DFT results

crystal; space group; system; theory; calculated smallest direct gap [eV]
Al5P4As; I-4m2; at 2 GPa; DD-RSH-CAM; 2.504